crystal & case & method & remark & result \\
\hline
amorphous InGaZnO$_{4}$ with a surface OH concentration of 6.9 × 10¹⁴ cm⁻² & etch step HF(g) → F (on 1 In) + H (on 1 O) (HF splitting its H-F bond, starting over Zn and O), A = 1.16 nm² per surface cell & ωB97M-V//r²SCAN+rVV10 & not checked against measurements; one patch of a glass that a learned potential made; the surface is metastable, as it has a lower form & intrinsic activation energy (relative to the adsorbed reactant) 0.22 eV; energy of the transition state relative to the isolated reactants -0.53 eV; reverse activation barrier, E$_{a}$,rev 0.19 eV \\
otherwise H-covered GaN(0001) & reaction C2H5* + H* → C2H6(g) (recombinative desorption) at two neighbouring top atoms (Ga-C2H5 and Ga-H), H on three top atoms in four, 1.05 nm² cell & HSE06-D3(BJ)//r²SCAN+rVV10 & r2SCAN+rVV10 missed its lab check on barriers & activation energy E$_{a}$ 2.57 eV; reverse barrier from the adsorbed products 0.57 eV \\